Relaxed structures from a DFT study of Cu on Ge's site at the Lomer edge dislocation in Ge (Fd-3m)

They can include metastable forms and reference structures, such as a clean host or a free molecule. Learned potentials proposed many of the starting structures, and made any amorphous part.

The defect in the dipole's cell (CuGe559, net moment 0.4 μB), relaxed in r2SCAN:
560
Lattice="19.962 -20.1924 -2.0262 19.9653 20.1924 1.9898 0 0 16.0607" pbc="T T T"
Ge 20.034 -18.035 -0.017
Ge 18.148 -16.554 -0.019
Ge 22.143 -16.594 -0.022
Ge 20.486 -12.272 -0.02
Ge 24.499 -12.272 -0.024
Ge 16.583 -12.21 -0.016
Ge 12.646 -12.09 -0.011
Ge 14.654 -10.767 -0.015
Ge 18.557 -10.792 -0.018
Ge 22.497 -10.82 -0.023
Ge 26.569 -10.848 -0.025
Ge 8.647 -6.771 -0.007
Ge 12.641 -6.774 -0.012
Ge 16.523 -6.606 -0.016
Ge 20.403 -6.482 -0.021
Ge 24.434 -6.446 -0.025
Ge 28.561 -6.308 -0.028
Ge 32.66 -6.314 -0.03
Ge 10.643 -5.475 -0.011
Ge 6.78 -5.263 -0.007
Ge 14.508 -5.268 -0.013
Ge 18.361 -5.053 -0.018
Ge 22.345 -5.022 -0.02
Ge 26.407 -4.951 -0.023
Ge 34.814 -4.956 -0.031
Ge 30.616 -4.78 -0.029
Ge 9.404 -1.309 -0.01
Ge 11.899 -1.31 -0.011
Ge 5.638 -0.821 -0.003
Ge 15.668 -0.818 -0.014
Ge 1.602 -0.745 0
Ge 19.719 -0.727 -0.01
Ge 37.484 -0.691 -0.033
Ge 23.802 -0.633 -0.012
Ge 27.813 -0.587 -0.048
Ge 33.372 -0.554 -0.029
Ge 25.703 0.9 0.094
Ge 19.675 -19.445 1.99
Ge 22.33 -15.159 1.986
Ge 18.346 -15.135 1.989
Ge 20.387 -13.701 1.986
Ge 24.422 -13.74 1.983
Ge 16.506 -13.583 1.99
Ge 10.635 -9.432 1.998
Ge 14.66 -9.425 1.993
Ge 18.563 -9.395 1.989
Ge 22.502 -9.366 1.984
Ge 26.572 -9.342 1.982
Ge 30.61 -9.337 1.979
Ge 8.624 -8.103 1.999
Ge 12.651 -8.108 1.994
Ge 16.588 -7.979 1.991
Ge 20.492 -7.913 1.986
Ge 24.504 -7.915 1.983
Ge 28.586 -7.826 1.981
Ge 10.648 -4.173 1.997
Ge 6.874 -3.902 2.001
Ge 14.426 -3.904 1.994
Ge 18.184 -3.633 1.988
Ge 22.178 -3.58 1.984
Ge 26.284 -3.483 1.981
Ge 34.944 -3.492 1.978
Ge 30.605 -3.247 1.98
Ge 8.876 -2.597 1.997
Ge 12.422 -2.601 1.996
Ge 5.192 -2.217 2.004
Ge 16.106 -2.22 1.991
Ge 20.066 -2.149 1.988
Ge 24.092 -2.085 1.983
Ge 37.14 -2.11 1.974
Ge 28.261 -1.963 1.983
Ge 32.967 -1.975 1.977
Ge 8.278 1.972 2.002
Ge 13.034 1.972 1.995
Ge 4.101 2.112 2.005
Ge 17.231 2.119 1.992
Ge 21.335 2.199 1.986
Cu 25.068 2.152 1.985
Ge 36.033 2.22 1.976
Ge 28.762 2.567 1.981
Ge 32.334 2.607 1.982
Ge 10.653 3.239 1.997
Ge 6.302 3.494 2
Ge 15.012 3.494 1.994
Ge 19.164 3.601 1.99
Ge 23.272 3.678 1.988
Ge 26.699 3.812 1.993
Ge 34.347 3.904 1.976
Ge 30.539 4.168 1.98
Ge 8.621 7.826 1.999
Ge 12.673 7.825 1.996
Ge 16.754 7.92 1.993
Ge 20.754 7.929 1.989
Ge 24.654 7.975 1.987
Ge 28.572 8.095 1.984
Ge 10.647 9.333 1.998
Ge 14.686 9.342 1.995
Ge 18.749 9.379 1.993
Ge 22.687 9.402 1.988
Ge 26.573 9.426 1.985
Ge 30.592 9.419 1.98
Ge 24.735 13.587 1.986
Ge 16.825 13.743 1.995
Ge 20.857 13.705 1.992
Ge 22.895 15.138 1.989
Ge 18.914 15.163 1.992
Ge 25.707 0.907 3.88
Ge 20.041 -18.036 3.998
Ge 18.158 -16.553 3.995
Ge 22.147 -16.593 3.993
Ge 20.487 -12.272 3.994
Ge 24.499 -12.272 3.991
Ge 16.583 -12.211 3.998
Ge 12.648 -12.091 4.001
Ge 14.654 -10.768 3.998
Ge 18.557 -10.792 3.996
Ge 22.497 -10.82 3.991
Ge 26.57 -10.848 3.989
Ge 8.647 -6.772 4.007
Ge 12.641 -6.775 4.002
Ge 16.524 -6.606 3.998
Ge 20.403 -6.482 3.992
Ge 24.434 -6.446 3.991
Ge 28.561 -6.308 3.989
Ge 32.661 -6.314 3.987
Ge 10.644 -5.476 4.004
Ge 6.781 -5.263 4.008
Ge 14.509 -5.268 4.001
Ge 18.361 -5.053 3.994
Ge 22.345 -5.022 3.99
Ge 26.407 -4.95 3.987
Ge 34.814 -4.956 3.985
Ge 30.616 -4.78 3.989
Ge 9.404 -1.309 4.005
Ge 11.899 -1.31 4.003
Ge 5.639 -0.82 4.012
Ge 15.666 -0.818 3.996
Ge 1.602 -0.744 4.015
Ge 19.717 -0.727 3.986
Ge 37.484 -0.69 3.982
Ge 23.801 -0.627 3.972
Ge 27.814 -0.585 4.013
Ge 33.373 -0.554 3.985
Ge 7.867 0.555 4.008
Ge 13.435 0.555 4.002
Ge 3.758 0.694 4.012
Ge 17.549 0.695 3.997
Ge 21.617 0.76 3.984
Ge 35.601 0.82 3.982
Ge 29.344 1.287 3.989
Ge 31.833 1.31 3.989
Ge 10.649 4.774 4.005
Ge 6.435 4.957 4.008
Ge 14.862 4.956 4.001
Ge 18.927 5.037 3.993
Ge 22.864 5.068 3.97
Ge 26.693 5.229 3.984
Ge 34.459 5.266 3.983
Ge 30.584 5.47 3.987
Ge 8.595 6.306 4.006
Ge 12.701 6.304 4.003
Ge 16.833 6.451 4
Ge 20.85 6.514 4.006
Ge 24.708 6.613 4.005
Ge 28.573 6.747 3.979
Ge 32.587 6.768 3.982
Ge 14.685 10.846 4.003
Ge 18.749 10.828 4.002
Ge 22.688 10.798 3.995
Ge 26.586 10.768 3.992
Ge 24.66 12.216 3.993
Ge 16.749 12.277 4.003
Ge 20.76 12.278 3.999
Ge 12.674 12.362 4.005
Ge 19.098 16.597 4.001
Ge 23.085 16.556 3.998
Ge 21.202 18.04 3.997
Ge 19.677 -19.444 6.005
Ge 22.332 -15.158 6.001
Ge 18.35 -15.134 6.004
Ge 20.389 -13.7 6.002
Ge 24.423 -13.739 5.998
Ge 16.511 -13.582 6.006
Ge 10.635 -9.437 6.01
Ge 14.661 -9.426 6.007
Ge 18.562 -9.395 6.003
Ge 22.501 -9.367 5.999
Ge 26.572 -9.344 5.997
Ge 30.61 -9.338 5.995
Ge 8.627 -8.103 6.015
Ge 12.65 -8.111 6.007
Ge 16.587 -7.979 6.004
Ge 20.491 -7.914 6
Ge 24.503 -7.917 5.996
Ge 28.586 -7.829 5.995
Ge 10.649 -4.173 6.011
Ge 6.874 -3.902 6.015
Ge 14.425 -3.905 6.008
Ge 18.184 -3.63 5.998
Ge 22.176 -3.575 5.987
Ge 26.285 -3.49 5.998
Ge 34.945 -3.492 5.993
Ge 30.616 -3.253 6.005
Ge 8.877 -2.598 6.012
Ge 12.423 -2.6 6.011
Ge 5.194 -2.217 6.019
Ge 16.105 -2.218 6.005
Ge 20.065 -2.141 5.996
Ge 24.099 -2.083 5.981
Ge 37.141 -2.108 5.989
Ge 28.27 -1.983 6.003
Ge 32.971 -1.973 5.993
Ge 8.277 1.972 6.016
Ge 13.024 1.971 6.008
Ge 4.104 2.112 6.02
Ge 17.199 2.113 6.004
Ge 21.226 2.159 5.994
Ge 25.154 2.167 5.966
Ge 36.05 2.219 5.99
Ge 28.817 2.598 5.987
Ge 32.368 2.6 5.994
Ge 10.65 3.238 6.012
Ge 6.303 3.494 6.016
Ge 14.996 3.493 6.008
Ge 19.116 3.6 6.001
Ge 23.106 3.645 5.981
Ge 26.802 3.889 6.006
Ge 34.369 3.905 5.991
Ge 30.59 4.17 5.996
Ge 8.621 7.826 6.014
Ge 12.674 7.824 6.011
Ge 16.755 7.919 6.008
Ge 20.754 7.933 6.01
Ge 24.658 7.989 6.006
Ge 28.573 8.088 5.993
Ge 10.648 9.333 6.013
Ge 14.686 9.341 6.011
Ge 18.748 9.38 6.012
Ge 22.685 9.407 6.006
Ge 26.581 9.43 6.001
Ge 30.591 9.414 5.988
Ge 24.735 13.587 6.001
Ge 16.825 13.743 6.011
Ge 20.857 13.705 6.007
Ge 22.896 15.139 6.005
Ge 18.915 15.163 6.008
Ge 20.043 -18.036 8.013
Ge 18.16 -16.552 8.011
Ge 22.148 -16.593 8.008
Ge 20.487 -12.271 8.01
Ge 24.5 -12.272 8.006
Ge 16.585 -12.21 8.015
Ge 12.654 -12.088 8.02
Ge 14.658 -10.764 8.016
Ge 18.559 -10.79 8.012
Ge 22.498 -10.82 8.007
Ge 26.57 -10.849 8.004
Ge 8.65 -6.771 8.022
Ge 12.639 -6.78 8.018
Ge 16.523 -6.606 8.012
Ge 20.402 -6.48 8.003
Ge 24.431 -6.45 8.004
Ge 28.561 -6.311 8.004
Ge 32.663 -6.317 8.005
Ge 10.646 -5.474 8.019
Ge 6.782 -5.264 8.023
Ge 14.508 -5.27 8.016
Ge 18.361 -5.05 8.008
Ge 22.347 -5.02 8
Ge 26.404 -4.957 8.004
Ge 34.813 -4.954 8
Ge 30.618 -4.788 8.005
Ge 9.403 -1.31 8.02
Ge 11.897 -1.311 8.019
Ge 5.64 -0.82 8.027
Ge 15.661 -0.821 8.013
Ge 1.604 -0.744 8.03
Ge 19.699 -0.742 8.009
Ge 23.741 -0.691 8.004
Ge 37.487 -0.69 7.997
Ge 27.832 -0.562 8.003
Ge 33.378 -0.553 8
Ge 7.868 0.556 8.023
Ge 13.431 0.555 8.016
Ge 3.76 0.694 8.027
Ge 17.539 0.695 8.012
Ge 21.584 0.754 8.005
Ge 25.611 0.831 8.009
Ge 35.606 0.823 7.997
Ge 29.351 1.316 8
Ge 31.843 1.314 8.003
Ge 10.649 4.774 8.02
Ge 6.436 4.957 8.023
Ge 14.861 4.955 8.016
Ge 18.925 5.032 8.01
Ge 22.897 5.051 7.999
Ge 26.735 5.261 8.008
Ge 34.465 5.267 7.999
Ge 30.601 5.475 8.002
Ge 8.595 6.306 8.021
Ge 12.702 6.305 8.019
Ge 16.834 6.451 8.015
Ge 20.863 6.494 8.01
Ge 24.727 6.61 8.009
Ge 28.598 6.768 8.006
Ge 32.596 6.774 8
Ge 14.686 10.845 8.019
Ge 18.749 10.829 8.019
Ge 22.689 10.8 8.012
Ge 26.589 10.769 8.01
Ge 24.661 12.216 8.009
Ge 16.749 12.278 8.019
Ge 20.759 12.279 8.015
Ge 12.674 12.361 8.021
Ge 19.098 16.598 8.016
Ge 23.085 16.557 8.013
Ge 21.203 18.04 8.011
Ge 19.677 -19.444 10.02
Ge 22.332 -15.158 10.017
Ge 18.35 -15.134 10.02
Ge 20.389 -13.7 10.017
Ge 24.423 -13.74 10.014
Ge 16.51 -13.582 10.022
Ge 10.635 -9.437 10.034
Ge 14.662 -9.424 10.025
Ge 18.563 -9.392 10.019
Ge 22.5 -9.367 10.014
Ge 26.571 -9.345 10.012
Ge 30.611 -9.34 10.009
Ge 8.627 -8.102 10.029
Ge 12.651 -8.11 10.03
Ge 16.589 -7.976 10.023
Ge 20.494 -7.909 10.016
Ge 24.502 -7.918 10.014
Ge 28.585 -7.831 10.011
Ge 10.648 -4.174 10.028
Ge 6.874 -3.902 10.03
Ge 14.424 -3.906 10.024
Ge 18.18 -3.636 10.018
Ge 22.162 -3.596 10.014
Ge 26.276 -3.495 10.012
Ge 34.944 -3.492 10.008
Ge 30.609 -3.249 10.01
Ge 8.876 -2.598 10.027
Ge 12.422 -2.601 10.027
Ge 5.194 -2.217 10.034
Ge 16.103 -2.22 10.021
Ge 20.058 -2.15 10.019
Ge 24.078 -2.11 10.015
Ge 37.141 -2.108 10.004
Ge 28.247 -1.969 10.013
Ge 32.971 -1.97 10.007
Ge 8.278 1.971 10.031
Ge 13.022 1.97 10.024
Ge 4.105 2.112 10.036
Ge 17.194 2.111 10.021
Ge 21.214 2.155 10.017
Ge 25.151 2.212 10.017
Ge 36.052 2.221 10.006
Ge 28.825 2.6 10.011
Ge 32.372 2.6 10.012
Ge 10.649 3.239 10.028
Ge 6.303 3.494 10.031
Ge 14.994 3.494 10.025
Ge 19.109 3.602 10.021
Ge 23.087 3.647 10.019
Ge 26.82 3.903 10.017
Ge 34.372 3.906 10.007
Ge 30.597 4.174 10.011
Ge 8.621 7.825 10.029
Ge 12.675 7.824 10.027
Ge 16.757 7.916 10.023
Ge 20.763 7.918 10.02
Ge 24.658 7.98 10.017
Ge 28.588 8.1 10.016
Ge 10.648 9.331 10.028
Ge 14.688 9.339 10.025
Ge 18.755 9.372 10.023
Ge 22.688 9.402 10.018
Ge 26.583 9.425 10.015
Ge 30.6 9.424 10.011
Ge 24.737 13.588 10.016
Ge 16.824 13.746 10.026
Ge 20.858 13.708 10.022
Ge 22.897 15.139 10.019
Ge 18.915 15.164 10.022
Ge 20.042 -18.036 12.029
Ge 18.158 -16.553 12.026
Ge 22.147 -16.593 12.024
Ge 20.486 -12.272 12.026
Ge 24.499 -12.272 12.021
Ge 16.583 -12.21 12.03
Ge 12.647 -12.092 12.037
Ge 14.653 -10.767 12.033
Ge 18.557 -10.79 12.027
Ge 22.497 -10.821 12.023
Ge 26.569 -10.849 12.02
Ge 8.647 -6.773 12.039
Ge 12.642 -6.774 12.035
Ge 16.524 -6.604 12.032
Ge 20.402 -6.482 12.027
Ge 24.432 -6.45 12.021
Ge 28.562 -6.312 12.017
Ge 32.663 -6.318 12.012
Ge 10.643 -5.475 12.035
Ge 6.781 -5.263 12.038
Ge 14.509 -5.266 12.034
Ge 18.362 -5.05 12.03
Ge 22.345 -5.023 12.029
Ge 26.405 -4.957 12.021
Ge 34.814 -4.956 12.014
Ge 30.619 -4.788 12.014
Ge 9.403 -1.31 12.035
Ge 11.897 -1.311 12.034
Ge 5.639 -0.821 12.042
Ge 15.661 -0.821 12.029
Ge 1.604 -0.745 12.045
Ge 19.7 -0.742 12.028
Ge 23.741 -0.692 12.023
Ge 37.487 -0.69 12.013
Ge 27.832 -0.563 12.024
Ge 33.378 -0.553 12.016
Ge 7.867 0.555 12.039
Ge 13.431 0.555 12.032
Ge 3.759 0.694 12.043
Ge 17.539 0.695 12.03
Ge 21.583 0.754 12.029
Ge 25.611 0.83 12.026
Ge 35.606 0.823 12.012
Ge 29.351 1.315 12.022
Ge 31.843 1.314 12.02
Ge 10.649 4.774 12.036
Ge 6.436 4.957 12.039
Ge 14.861 4.955 12.033
Ge 18.925 5.032 12.031
Ge 22.898 5.051 12.038
Ge 26.735 5.26 12.027
Ge 34.465 5.267 12.016
Ge 30.6 5.474 12.021
Ge 8.595 6.306 12.037
Ge 12.701 6.304 12.035
Ge 16.834 6.451 12.032
Ge 20.863 6.494 12.031
Ge 24.728 6.61 12.026
Ge 28.598 6.767 12.024
Ge 32.596 6.773 12.016
Ge 14.688 10.842 12.033
Ge 18.75 10.829 12.028
Ge 22.69 10.8 12.025
Ge 26.59 10.769 12.021
Ge 24.662 12.216 12.023
Ge 16.75 12.277 12.03
Ge 20.76 12.279 12.027
Ge 12.677 12.355 12.034
Ge 19.098 16.597 12.031
Ge 23.085 16.556 12.028
Ge 21.203 18.04 12.026
Ge 19.674 -19.445 14.035
Ge 22.33 -15.158 14.032
Ge 18.345 -15.135 14.036
Ge 20.386 -13.701 14.033
Ge 24.422 -13.74 14.029
Ge 16.506 -13.582 14.037
Ge 10.635 -9.432 14.046
Ge 14.66 -9.425 14.039
Ge 18.561 -9.395 14.035
Ge 22.501 -9.367 14.03
Ge 26.571 -9.344 14.027
Ge 30.61 -9.338 14.024
Ge 8.623 -8.103 14.046
Ge 12.65 -8.107 14.042
Ge 16.587 -7.979 14.038
Ge 20.491 -7.914 14.034
Ge 24.503 -7.917 14.03
Ge 28.585 -7.829 14.027
Ge 10.649 -4.173 14.043
Ge 6.874 -3.902 14.046
Ge 14.427 -3.902 14.041
Ge 18.185 -3.629 14.038
Ge 22.175 -3.579 14.038
Ge 26.285 -3.491 14.025
Ge 34.946 -3.493 14.023
Ge 30.617 -3.255 14.016
Ge 8.876 -2.597 14.043
Ge 12.422 -2.6 14.042
Ge 5.193 -2.217 14.049
Ge 16.106 -2.216 14.039
Ge 20.065 -2.141 14.042
Ge 24.096 -2.089 14.045
Ge 37.142 -2.109 14.019
Ge 28.271 -1.985 14.023
Ge 32.972 -1.973 14.022
Ge 8.277 1.971 14.047
Ge 13.024 1.97 14.041
Ge 17.199 2.112 14.039
Ge 21.226 2.159 14.04
Ge 36.05 2.22 14.022
Ge 28.817 2.597 14.035
Ge 32.368 2.6 14.03
Ge 10.649 3.238 14.044
Ge 6.303 3.494 14.046
Ge 14.996 3.493 14.042
Ge 19.115 3.601 14.042
Ge 26.802 3.887 14.029
Ge 34.369 3.905 14.023
Ge 30.59 4.169 14.026
Ge 8.621 7.825 14.045
Ge 12.674 7.824 14.042
Ge 16.756 7.918 14.039
Ge 20.754 7.932 14.03
Ge 24.658 7.988 14.028
Ge 28.571 8.086 14.039
Ge 10.647 9.331 14.043
Ge 14.687 9.34 14.041
Ge 18.748 9.38 14.033
Ge 22.685 9.406 14.031
Ge 26.581 9.43 14.029
Ge 30.59 9.414 14.035
Ge 24.736 13.587 14.031
Ge 16.826 13.743 14.039
Ge 20.858 13.705 14.037
Ge 22.895 15.139 14.034
Ge 18.915 15.163 14.037
Ge 4.104 2.112 14.051
Ge 25.155 2.165 14.068
Ge 23.106 3.644 14.057
Ge 13.436 0.555 16.048
Ge 17.551 0.696 16.047
Ge 35.601 0.821 16.027
Ge 29.343 1.286 16.033
Ge 31.832 1.31 16.034
Ge 14.861 4.956 16.049
Ge 18.925 5.038 16.049
Ge 34.458 5.266 16.032
Ge 30.582 5.469 16.035
Ge 12.7 6.304 16.05
Ge 16.832 6.452 16.047
Ge 20.849 6.514 16.034
Ge 24.709 6.611 16.03
Ge 32.586 6.768 16.034
Ge 14.685 10.845 16.048
Ge 18.749 10.828 16.045
Ge 22.688 10.798 16.041
Ge 26.585 10.768 16.039
Ge 24.659 12.216 16.038
Ge 16.749 12.277 16.047
Ge 20.759 12.278 16.043
Ge 12.674 12.361 16.049
Ge 19.099 16.597 16.047
Ge 23.085 16.555 16.043
Ge 21.203 18.04 16.042
Ge 7.867 0.555 16.055
Ge 3.758 0.693 16.058
Ge 21.62 0.759 16.052
Ge 10.648 4.775 16.051
Ge 6.435 4.957 16.054
Ge 22.863 5.067 16.065
Ge 26.691 5.222 16.054
Ge 8.594 6.306 16.052
Ge 28.571 6.744 16.052
